When a surface Zr atom (bonded to 6 O, and to Cl of the adsorbate; 1.3 Å below the adsorbate-free surface's top heavy atom; one of 3 alike) beside reacted SiH2Cl2 (split into ClH2Si (on O and Zr) and Cl (on Zr)) on bare m-ZrO2(-111) surface (surface concentration Γ = 0.75 nm⁻²) is calculated with r2SCAN+rVV10 (remark: other products may be lower), the length of the shortest zirconium–oxygen bond is 2.05 Å, the longest Zr–O bond is 2.23 Å and the r(Zr_surf–Cl_ads) is 2.62 Å.